First-principles data

AlAs, tin-for-aluminum substitution (SnAl) by DFT (r2SCAN) => unpaired electrons (charge +1) 0.0, unpaired electrons (charge 0) 1